Computed values

evGW0@r²SCAN run on CaO₈Rb₂Se₂ (R3̄m) finished: calculated band gap = 7.75 eV
PBEsol run on Al₅As₂BNP₃ (Pm) finished: calculated band gap = 0.00 eV
TASK run on C₃H₆N₈O₆ (P1̄) finished: calculated band gap = 2.44 eV
B3PW91 run on Mo₂SSe₃ (Cm) finished: calculated band gap = 1.88 eV